clean Ir(111), surface Ir atom (bonded to 9 Ir, and to Al of the adsorbate; level with the adsorbate-free surface's top heavy atom) beside intact adsorbed Al(NMe2)3, coverage 0.98 × 10¹⁴ cm⁻²; RPBE ΔSCF on r2SCAN+rVV10 geometries (remark: its lab check passed, but had no case like this); Ir 4f7/2 core-level binding energy (CLBE, Fermi-level reference, aligned to one measured peak) 60.29 eV; ΔBE(Ir 4f7/2) vs. the substrate peak -0.52 eV